Calculated properties

## (110) NiCoFe2 surface (space group P4/mmm), 4.1 Å thick film
revPBE results
magnetic moment: 2.07 Bohr magnetons per atom

## Ga3AlCdMgO8 (space group R3m)
DFT-PBEsol results
ΔHf: -2.18 eV per atom

## calcium carbodiimide (CaCN2) (space group R-3m), (11-20) facet, 7.4 Å thick film
DFT-PBE results
ionization energy: 4.67 eV

## Ga2AlB3N3As3 (space group P-62m)
optB88-vdW results
remark: doubtful: the cell and its end members may not have kept one structure
ΔH_mix relative to GaBNAs (P-6m2) and AlBNAs (P-6m2): -4.108 meV atom⁻¹

## ZnMgSiO4 (space group I2_12_12_1)
DFT-PBEsol results
remark: doubtful
reciprocal of the direction-averaged inverse hole effective mass: 3.032 m_e

## ordered ZnTe0.5S0.5 (space group P-4m2)
DFT (LDA) results
highest zone-center phonon frequency of the computed cell: 284.8 cm-1
ΔH_mix relative to ZnTe (F-43m) and ZnS (F-43m): 64.41 meV atom⁻¹

## cubic dilithium sulfide
DFT-PBEsol results
highest zone-center phonon frequency of the computed cell: 507.0 cm-1

## ordered W0.5Mo0.5S2 (space group P-3m1), neutral V(W) defect, 36-atom host supercell, chemical potentials taken from the elemental phases
rVV10 results
formation energy E_f: 5.15 eV

## Li3PSe3S (space group Cm)
SevenNet-0+D3(BJ) (machine-learned potential) results
ΔHf: -0.83 eV per atom

## (0001) alpha-quartz germanium(IV) oxide surface, 5.8 Å thick film
DFT-PBE results
mean nearest-neighbour distance: 1.729 Å
separation of the film's two opposite outermost atomic planes: 5.108 Å
minimum interatomic distance: 1.662 Å

## WSSe (space group P-3m1), sheet, 1 layer
PBE+D3(BJ) results
mean nearest-neighbour distance: 2.455 Å
distance between the outermost atomic planes: 3.264 Å
unit cell dimension a: 3.220 Å

## Ga5InSe6 (space group Cm)
r2SCAN+D3(BJ) results
ΔHf: -0.67 eV per atom

## MnFe3 (space group Cmmm), (010) surface, 3.9 Å film
DFT (LDA) results
remark: doubtful: it includes the strain energy of another functional's geometry
surface energy σ: 3.02 J m⁻²

## Mo2NbS6 (space group Cm)
r2SCAN+rVV10 results
V/N: 18.3 Å3/atom

## MoWC (space group P2_12_12), neutral V(C) defect (next to 4 Mo and 2 W), 24-atom host supercell, chemical potentials taken from the elemental phases
r2SCAN+rVV10 results
formation energy E_f: 0.94 eV

## Na3LiAgCl3Br2 (space group Imm2)
DFT-PBEsol results
orientationally averaged electronic relative permittivity εr,∞: 3.282
directionally averaged long-wavelength refractive index: 1.812

## CoMnTi2 (space group P4/mmm)
SevenNet-l3i5 (machine-learned potential) results
V/N: 13.2 Å3/atom

## WMo3TeS7 (space group Pm)
PBE+D3(BJ) results
density of states within about 0.4 eV of the Fermi energy: 0.316 states/eV per atom
ΔH_mix relative to WMo3Te8 (Pm) and WMo3S8 (Pm): -15.10 meV atom⁻¹

## CoMoSi (space group F-43m)
DFT-PBE results
maximum local spin moment: 0.331 Bohr magnetons

## In2S2Te (space group C2)
SCAN results
V/N: 25.5 Å3/atom

## (11-20) ordered AgBr0.5I0.5 surface (space group R3m), 8.9 Å thick film
HSE06@PBE results
calculated Eg (direct): 2.829 eV

## IrRuO4 (space group Cmmm), P(O) defect (next to 2 Ir and 1 Ru), -1.5% (100) epitaxial strain ({110} in tetragonal indexing), dopant fraction 1/16
DFT (LDA) results
remark: doubtful: it includes the strain energy of another functional's geometry
ΔE_sub: 3.60 eV

## B2NP, (11-20) slab, film thickness ~7 Å, plane indexed on the ordered lattice, As replacing the outermost P atoms
DFT-PBEsol results
calculated E_gap: 0.20 eV

## (001) SnCuAg surface (space group I4/mmm), 12.8 Å thick film
DFT-r2SCAN results
work function φ: 4.36 eV

## Co3Ag (space group Pm-3m)
DFT-PBE results
magnetic moment: 1.31 Bohr magnetons per atom

## HfSnO4 (space group Cmmm), (100) surface, 10.3 Å film
HSE06@PBE results
calculated Eg (direct): 2.726 eV

## Zn2Cd2SeTe3 (space group R3m)
Stillinger-Weber (force field) results
GH: 22.18 GPa
E_Hill: 57.92 GPa
elastic modulus C11: 83.52 GPa
elastic modulus C12: 35.44 GPa
elastic modulus C13: 31.95 GPa
elastic modulus C33: 81.73 GPa

## ordered Si0.5Sn0.5 (space group P3m1)
DFT (LDA) results
unit cell dimension a: 4.179 Å
unit-cell edge length c: 10.41 Å

## (100) ordered Sc0.8In0.2N surface (space group C2/m), 18.4 Å thick film
HSE06+D3(BJ) results
EA: 3.18 eV

## Nb2ZrHfO8 (space group Pm), neutral V(O) defect (next to 2 Hf, 1 Nb and 1 Zr), 24-atom host supercell, chemical potentials taken from the elemental phases
DFT-PBEsol results
formation energy E_f: 5.73 eV

## WSiC2 (space group P3m1)
DFT-r2SCAN results
density of states within about 0.4 eV of the Fermi energy: 0.369 states/eV per atom

## AlInPAs (space group Pm), neutral V(P) defect (site 1 of 3), periodic cell with 24 atoms
DFT-r2SCAN results
calculated energy separation between the highest filled and lowest empty states: 0.000 eV